MACE-MPA-0+D3(BJ) (machine-learned potential) predicts that MgAl2Se4 [I-42m] has a formation energy of -1.0 eV per atom.

AM05 gives AgInSTe [I212121] (remark: doubtful: it includes the strain energy of another functional's geometry) a formation energy of -0.3 eV per atom.

HSE06 predicts that TiNi2Al [P4/mmm] (remark: doubtful: it includes the strain energy of another functional's geometry) has a formation energy of -0.5 eV per atom.

PBEsol gives Ba3Au2Zn2As4 [P-3m1] a formation energy of -0.8 eV per atom.

rSCAN predicts that Hg3MgS4 [P-43m] (remark: doubtful: it includes the strain energy of another functional's geometry) has a formation energy of -0.6 eV per atom.

BEEF-vdW predicts that Ta2VCu [P42/mmc] has a formation energy of 0.2 eV per atom.

PET-OMat-S (machine-learned potential) predicts that PbZnSeTe [P3m1] has a formation energy of -0.4 eV per atom.

OFR2 gives Pt2AuZn3 [P4/mmm] a formation energy of -0.4 eV per atom.

PET-OMAD-S+D3(BJ) (machine-learned potential) gives Zn5Se4Te [Imm2] a formation energy of -0.5 eV per atom.

rSCAN predicts that CsPbSe3 [P-1] (remark: doubtful: it includes the strain energy of another functional's geometry) has a formation energy of -0.6 eV per atom.

LAK predicts that La2PtAu [R3m] has a formation energy of -1.2 eV per atom.

PBEsol+D3 gives CeAg2Ga [Fm-3m] a formation energy of -0.2 eV per atom.

PET-OMAD-S (machine-learned potential) gives In2BPSb2 [I-4m2] a formation energy of 0.2 eV per atom.

PBEsol gives Cs3KS2 [P-4m2] a formation energy of -1.0 eV per atom.

RPA@r²SCAN predicts that cadmium carbodiimide (CdCN2) [R-3m] has a formation energy of 0.1 eV per atom.

r2SCAN gives rutile SnO2 [P42/mnm] a formation energy of -1.9 eV per atom. Experiment gives SnO2 (P42/mnm) a formation enthalpy of -581 kJ/mol (cassiterite, 298 K).

PBEsol predicts that TiSi2C3 [P3m1] has a formation energy of -0.2 eV per atom.

PET-OMat-S (machine-learned potential) gives SrCaZn [P4/nmm] a formation energy of -0.1 eV per atom.

MS1 predicts that Ba3Ca [Cmmm] has a formation energy of 0.0 eV per atom.

vdW-DF-cx predicts that HfMo2PtS8 [C2/m] (remark: doubtful: it includes the strain energy of another functional's geometry) has a formation energy of -0.8 eV per atom.

PBEsol gives Mo3Mn3Ir3SiGe2 [Imm2] (remark: doubtful) a formation energy of -0.3 eV per atom.

r2SCAN predicts that Ag2In [Cm] has a formation energy of 0.0 eV per atom.

SevenNet-0 (machine-learned potential) predicts that MnHfN2 [P3m1] has a formation energy of -1.0 eV per atom.

HSE06 gives PtAu2Al [I4/mcm] a formation energy of -0.4 eV per atom.